Calculated properties

Compound, Space group, Functional, Theoretical band gap Eg [eV], experimental value
sodium iodide, "P63/mmc, no. 194", r2SCAN+rVV10, 4.43, "NaI (rock salt, Fm-3m): band gap = 5.9 eV (mostly low-temperature values)"
Ru2NbGa, "I4/mmm, no. 139", r²SCAN, 0.00, -
Hf3SiO8, Cm, DD-r2SCANH with spin-orbit coupling, 7.21, -
antifluorite rubidium telluride, -, HSE06, 2.66, Rb2Te (phase not stated): band gap = 3.3 eV
NaLi2Au, "Fm-3m, no. 225", r²SCAN, 0.00, -
Li4SrN2, "I41/amd, no. 141", r²SCAN, 1.32, -
PbBi2O3(TeO3), "Cmc21, no. 36", DD-RSH-CAM with spin-orbit coupling, 3.53, -
In2SCl3, "R-3m, no. 166", HSE06, 1.14, -
Cd3IBr5, "Pmn21, no. 31", HSE06+D3, 2.75, -
HgPt4S5, C2/c, HSE06 with spin-orbit coupling, 2.00, -
Cs2SbBr4, "I4/mmm, no. 139", r2SCAN+rVV10, 0.00, -
ordered KIn0.5Al0.5Te2, "I-42m, no. 121", G0W0 with spin-orbit coupling, 2.46, -
NiSe6I2, "P-1, no. 2", HSE06, 1.56, -
ordered ZrBeGe0.5Si0.5, "P-6m2, no. 187", r2SCAN+rVV10, 0.00, -
Sr3H3I2Br, "Pmm2, no. 25", HSE06, 4.26, -
cadmium sulfide, "Pm-3n, no. 223", HSE06, 2.30, "CdS (hexagonal, P63mc): band gap = 2.42 eV"